Calculated properties

Task: estimate the HSE06 result for a gallium vacancy near the interface of SiO₂ with the two polar faces of GaN (0.6 Å into GaN from interface 1, Ga-face GaN (0001) / SiO₂, mixed 3 N, 1 O coordination) (remark: one site in one model; this method missed its lab check).
Answer: Fermi-contact term A_iso for N-14, atom of highest spin density, q = +4 34.5 MHz

Q: What does HSE06 give for aluminum vacancy (V_Al) in the vicinity of the Al₂O₃/Al₀.₂₅Ga₀.₇₅N(0001) interface (6.0 Å into Al₀.₂₅Ga₀.₇₅N from interface 1, Ga-polarity (0001) face of Al₀.₂₅Ga₀.₇₅N touching Al₂O₃, 4 bonds to N) (remark: one site in one model; this method missed its lab check)?
A: The Fermi-contact term A_iso for N-14, atom of highest spin density, q = -1 is 19.3 MHz.

Q: What does HSE06 give for Ga vacancy point defect near the junction of GaN(0001) and Al₀.₂₅Ga₀.₇₅N lattice-coherent with it in the plane (6.2 Å into GaN from interface 1, Ga-polarity (0001) face of GaN touching Al₀.₂₅Ga₀.₇₅N, 4 bonds to N) (remark: one site in one model; this method missed its lab check)?
A: The Fermi-contact term A_iso for N-14, atom of highest spin density, q = -2 is 38.4 MHz.

Q: What does HSE06 give for an N dangling bond (backed by three Ga) with added OH near the interface of Si3N4 on the polar faces of GaN (N-face GaN(0001̄)/Si₃N₄, interface no. 2, 1.0 Å on the GaN side) (remark: one site in one model; its depth differs with its charge; this method missed its lab check)?
A: The Fermi-contact term A_iso for N-14, atom of highest spin density, q = +1 is 31.0 MHz.